Calculated properties

| Crystal | Symmetry | System | Theory | Remark | Result |
|---|---|---|---|---|---|
| AlN | - | Si interstitial defect (Si_i), charge +2, no free-carrier scattering, 1e20 defects/cm³ | r2SCAN + T-matrix and Boltzmann transport | this method missed its lab check on dopants that give free carriers; the defect's scattering is probably a little low; rough, as a distortion around the defect is nearly unstable | lattice thermal conductivity at 300 K (perpendicular to c) 125 W/(m K); lattice thermal conductivity at 300 K (along c) 103 W/(m K) |
| clean Ru(0001) surface | - | reaction [C2H3O2]* + Ru(EtCp)(dmpd) → dmpd* + [C2H3O2]Ru(EtCp)* (Ru(EtCp)(dmpd) = (2,4-dimethylpentadienyl)(ethylcyclopentadienyl)ruthenium) at a full inhibitor layer of acetic acid (bound by AcOH → C2H3O2* + ½ H2; 7.6 per nm²), less one molecule per cell,, 1.57 nm² cell | optB88-vdW//r2SCAN+rVV10 | not checked against measurements; from a constrained structure, not a true saddle | transition-state energy (relative to the separated reactants) 4.12 eV; activation barrier (from the adsorbed state) 4.84 eV |
| amorphous SiO2 surface with an OH density of 4.1 nm⁻² | - | reaction O-[C4H12NSi]* + Zr(NMe2)4 → O-Zr(NMe2)3* + [C4H12NSi]NMe2 (Zr(NMe2)4 = tetrakis(dimethylamido)zirconium) at a full inhibitor layer of bis(dimethylamino)dimethylsilane (bound by SiMe2(NMe2)2 + H* → SiC4H12N* + C2H7N; 2.1 per nm²), 1.45 nm² cell | optB88-vdW//r2SCAN+rVV10 | not checked against measurements; one patch of a glass that a learned potential made; the slab has a lower form | reaction energy (from the separated reactants to the adsorbed products) -0.05 eV; reaction energy (from the separated reactants to the separated products) -0.32 eV |
| an isolated pair of neutral Sc and As atoms | - | lowest electronic state found, relative to the separate atoms | scalar-relativistic LDA | not checked against measurements | interaction energy (1.2 Å apart) 43.20 eV; interaction energy (1.3 Å apart) 27.33 eV; interaction energy (1.4 Å apart) 16.95 eV; interaction energy (1.5 Å apart) 9.827 eV; interaction energy (1.6 Å apart) 5.066 eV; interaction energy (1.8 Å apart) -0.744 eV |
| HF on mixed F/NH-terminated β-Si3N4(0001), 6.0 F and 6.0 NH per nm² | - | coverage 0.67 per nm², intact | CCSD(T)-corrected RPA+rSE//r2SCAN+rVV10 | not checked against measurements | adsorption energy (negative if bound) -0.30 eV |
| HF-dosed m-ZrO2(-111), initially clean, at an uptake of 1.5 HF nm⁻² | - | 1.33 nm² cell | r2SCAN+rVV10 | - | highest occupied level of the slab (relative to vacuum) -6.62 eV; lowest unoccupied level of the slab (relative to vacuum) -2.52 eV |
| isolated Pt atom on a suspended pristine 1H-MoSe2 monolayer | - | - | rev-vdW-DF2 on r2SCAN+rVV10 geometries | the same calculation in r2SCAN+rVV10 missed its lab check; the top is a crossing of two electronic states | energy relative to the free atom (at the transition state for passing through) -0.57 eV |
| isolated neutral Ni–Tl atom pair | - | lowest electronic state found, the interaction energy over the bare nuclei's repulsion | scalar-relativistic r2SCAN | not checked against measurements; lacks spin-orbit coupling, which matters here | screening function (1 Å apart) 0.00568; screening function (1.1 Å apart) 0.00399; screening function (1.2 Å apart) 0.00278; screening function (1.3 Å apart) 0.00191; screening function (1.4 Å apart) 0.00130; screening function (1.5 Å apart) 0.000855 |
| amorphous InGaZnO4 | - | O atom (bonded to 3 In and 1 Zn; to 2 In and 1 Zn without the defect; 3.86 Å from the defect) at an O vacancy (charge 0; the missing O was bonded to 2 Ga and 1 Zn; nearest metals In at 2.1 Å, Zn at 2.1 Å, Ga at 2.2 Å, Ga at 2.9 Å and In at 3.2 Å) | LAK on r2SCAN geometries | such values missed their lab check; a learned potential made the glass | quadrupole coupling C_Q of ¹⁷O -2.38 MHz |
| Ta6 cluster adsorbed on monolayer WS2 | - | lowest form found, unreacted with the surface | PBEsol | the same calculation in r2SCAN+rVV10 missed its lab check; a much lower form may have been missed; rests on an intact structure that is metastable against reacting with the surface | energy to split into adsorbed clusters of 4 and 2 atoms 6.24 eV |
| GaP | F-43m | Ge replacing P at a full screw dislocation, Burgers vector 1/2⟨110⟩, line along ⟨110⟩, core structure: glide set, reconstructed with a double period, one defect per 15.4 Å of line | r2SCAN | this method missed its lab check in Si | binding energy to the dislocation (positive if they attract, charge -1) 0.70 eV; binding energy to the dislocation (positive if they attract, charge +1) 1.45 eV; binding energy to the dislocation (positive if they attract, charge 0) 0.85 eV |
| clean Cu(111) surface | - | reaction Hf(NEtMe)4 → C12H31HfN4* + H* (by C-H scission; Hf(NEtMe)4 = tetrakis(ethylmethylamido)hafnium) at a full inhibitor layer of butanethiol (bound by BuSH → C4H9S* + ½ H2; 6.1 per nm²), 1.48 nm² cell | rev-vdW-DF2//r2SCAN+rVV10 | not checked against measurements; a surface atom is drawn up, over an unknown barrier; from a constrained structure, not a true saddle | transition-state energy (relative to the separated reactants) 2.88 eV; activation barrier (from the adsorbed state) 3.41 eV; shift of the transition-state energy by the inhibitor (inhibited less uninhibited surface, each at its best site) 3.64 eV |
| gas-phase Ni(O2CH)⁺ production via e⁻ + Ni(O2CH)2 → Ni(O2CH)⁺ + O2CH + 2e⁻ | - | - | PBE0-D3(BJ)//ωB97X-D3(BJ) | not checked against measurements; a ground state's spin is unsure | thermochemical threshold energy at 0 K 12.31 eV |
| monoclinic HfO2 | P21/c | vacancy of O next to a vacancy of O, charge +1, spin 1/2, on the O site with 4 Hf at a mean 2.20 Å and the O site with 3 Hf at a mean 2.08 Å, about C1 symmetry, nucleus: Hf with 6 O at 2.04 to 2.22 Å, 6.28 Å from the atom with the most spin | DD-PBE0 on HSE06 geometries | - | net spin on the atom (in its Voronoi cell) 0.089 electrons |
| Mo | Im-3m | self-supporting film (orientation (110), thickness 1.12 nm), 5 atomic layers, with 7.1 F atoms/nm² adsorbed in an ordered layer on the top face, 300 K, current along [001] | PBEsol on rescaled r2SCAN geometries | not checked against measurements | ballistic conductance per width 16.0 G₀/nm; ballistic conductance per cross-sectional area 1.12 ×10¹⁵ S/m²; ratio to the bulk's ballistic conductance per area 0.853; ratio to the bulk's conductivity (at the same constant relaxation time) 0.643; ratio to the clean film's ballistic conductance (along the same crystal direction) 0.780 |
| clean MgO(100) surface | - | reaction Mg* + BF3(g) → [1 B in Mg's place, with 1 F adsorbed]* + MgF2(g) at a top Mg atom (originally bonded to 5 O), 1.41 nm² cell | ωB97M-V//r2SCAN+rVV10 | not checked against measurements | reaction energy of the conversion 3.07 eV |